Task: estimate the SevenNet-l3i5 (machine-learned potential) result for ordered Hf0.375Ti0.625N (P4/mmm, #123).
Answer: lowest Γ-point phonon frequency excluding acoustic modes (imaginary reported as negative) 96.94 1/cm

Task: estimate the PET-OMat-S (machine-learned potential) result for Ca2TiMnO6 (P4/mmm, #123) (remark: not the ground state).
Answer: lowest Γ-point phonon frequency excluding acoustic modes (imaginary reported as negative) -91.68 1/cm

Q: What does r2SCAN meta-GGA give for IrCo3 (Pm-3m, #221) (remark: doubtful)?
A: The lowest Γ-point phonon frequency excluding acoustic modes (imaginary reported as negative) is 145.2 1/cm.

Task: estimate the DFT (PBEsol) result for TiNbSi2 (Immm) (-1.2% uniaxial strain along [010]).
Answer: lowest Γ-point phonon frequency excluding acoustic modes (imaginary reported as negative) 80.98 1/cm